formula & system & functional & remark & in-plane IR intensity per cell (x + y) [km/mol] \\
\hline
OH-terminated α-cristobalite SiO$_2$(101) with 4.9 single Si-OH groups per nm² & band of the torsion of OH bonded to Hf (one mode per cell) at the reacting site before the step Hf-O-H* + Hf(NMe2)4 → Hf-O-Hf(NMe2)3* + HNMe2 (earlier: HfCl4 binds at O-H and loses Cl as HCl, then H2O replaces the grafted group's Cl with OH, releasing HCl (three times)), computational cell 1.6 nm² in area & GGA-PBEsol & not checked against measurements; less sure, as it couples to atoms that were held; rough, from few k-points & 9.2 \\